Crystal, Symmetry, Method, Shear modulus [GPa], Young's modulus [GPa]
Ti2BN, "Cmcm, #63", DFT (r2SCAN), 164, 401